Simulation summary

GGA-PBEsol gives Fe4Co3Mn (space group Cmmm) a total magnetic moment per atom of 2.20 μB/atom.
GGA-PBE predicts that potassium perruthenate (space group I4_1/a) ((110) biaxial strain, ε = +3%) has a total magnetic moment per atom of 0.16 μB/atom.